PrFeSi (P4/nmm), (100) surface, 4.0 Å film by DFT (PBEsol) (remark: doubtful) => electronic DOS in a window of about ±0.2 eV centered on the Fermi energy 1.995 states/eV per atom, spin polarization near the Fermi level 92.94 %, maximum spin magnetic moment on a single atom 1.629 μ_B
zinc aluminate spinel, Au replacing Al (Au_Al), 1 out of 16 by r²SCAN+rVV10 => computed HOMO-LUMO energy gap ΔEHL 1.253 eV
In₂AlAs₂Sb (010) surface (Cm, no. 8), 6.5-Å-thick slab by DFT-LDA => EA 4.72 eV
Ca₂Pd₂Au₃ (001) surface (C2/m, no. 12), 12.8-Å-thick slab by vdW-DF3-opt1 => electronic DOS in a window of about ±0.2 eV centered on the Fermi energy 0.374 states/eV per atom
Ti₂TaGe (110) surface (P4/mmm, no. 123), 11.7-Å-thick slab by HSE06 hybrid DFT => electronic DOS in a window of about ±0.2 eV centered on the Fermi energy 0.558 states/eV per atom
CaTi₂O₄ (Cmcm, no. 63), Li replacing Ti (Li_Ti), 1 out of 12 by HSE06 hybrid DFT => electronic DOS in a window of about ±0.4 eV centered on the Fermi energy 0.094 states/eV per atom
half-Heusler NiMnSb (110) surface, 10.3-Å-thick slab by DFT (PBEsol) => average distance from each atom to its closest neighbor 2.471 Å, film thickness (nucleus to nucleus) 8.447 Å, minimum distance between any two atoms 2.372 Å
Zn₇SSe₆ (Imm2, no. 44), neutral Zn vacancy defect (Vac_Zn) (site 4 of 4), 28-atom supercell by DFT-LDA (remark: doubtful) => total magnetic moment per cell 0.203 μ_B, maximum spin magnetic moment on a single atom 0.092 μ_B
Bi₃InO₆ (R-3, no. 148), As replacing O (As_O) (4-fold site), 1 out of 24 by evGW0@r²SCAN (remark: doubtful) => computed maximum gap around the Fermi energy 1.362 eV
Ga₂Al₃PAs₄ (R3m, no. 160) by DFT (PBEsol) (remark: without LO-TO splitting) => top zone-centre optical mode 433 cm-1
HfPtNi₄ (F-43m, no. 216) by r2SCAN meta-GGA => electronic DOS in a window of about ±0.4 eV centered on the Fermi energy 1.031 states/eV per atom
Mg₂Zn₃Al₂ (110) surface (C2/m, no. 12), 11.1-Å-thick slab by WC => electronic DOS in a window of about ±0.2 eV centered on the Fermi energy 0.354 states/eV per atom
CaZnAs (C2/m, no. 12) by r²SCAN+rVV10 => atomic volume 22.4 Å3/atom
Mn₃Co, (0001) surface slab, thickness ~8 Å, Ni replacing the outermost Co atoms by v2-sregTM => computed VBM–CBM gap 0.00 eV
wurtzstannite copper zinc silicon selenide, Fe replacing Cu (Fe_Cu), 1 out of 8 by HSE06 hybrid DFT => computed HOMO-LUMO energy gap ΔEHL 0.922 eV, total magnetic moment per cell 3 μ_B, maximum spin magnetic moment on a single atom 2.811 μ_B
ZnFePO₅ (P-1, no. 2), neutral O vacancy defect (Vac_O) (site 2 of 5), 32-atom supercell by HSE06 hybrid DFT => computed maximum gap around the Fermi energy 2.197 eV, computed HOMO-LUMO energy gap ΔEHL 2.197 eV, total magnetic moment per cell 0.000 μ_B, maximum spin magnetic moment on a single atom 4.103 μ_B
Mn3Fe6Co2Ni4 (P-1) by MEAM (force field) => bulk elastic modulus 175 GPa
Co₂PtNi₄ (Imm2, no. 44) by MACE-MPA-0 (machine-learned potential) => ΔHf -0.01 eV per atom
anti-bixbyite magnesium nitride, Cr replacing Mg (Cr_Mg), 1 out of 24 by DFT (PBEsol) => ΔE_sub 2.23 eV
Pt₇SbS₈ (P1, no. 1), long dopant–dopant distance by PET-OMat-S (machine-learned potential) => binding energy Eb of the defect pair (negative for attraction) 0.669 eV
KNaSmNbO₅ (100) surface (P4/nmm, no. 129), 5.6-Å-thick slab by HISS (remark: doubtful: it includes the strain energy of another functional's geometry) => E_surf 0.22 J m⁻²
beryllium sulphide (P4₂/mnm, no. 136) by MVS => photon energy at which the absorption coefficient reaches 10 μm⁻¹ 6.221 eV, optical reflectivity at a wavelength of 589 nm 14.81 %, refractive index at a wavelength of 589 nm 2.251, extinction coefficient κ (λ = 589 nm) 0.000, refractive index at a wavelength of 193 nm 3.593, extinction coefficient κ (λ = 193 nm) 0.299
In4Ga2PAs5 (C2), neutral Ga vacancy, 36-atom cell by DFT (PBEsol) => computed HOMO-LUMO energy gap ΔEHL 0.000 eV
Pb₃CdSSe₃ (Imm2, no. 44) by SCAN => electron effective mass m* 0.42 mₑ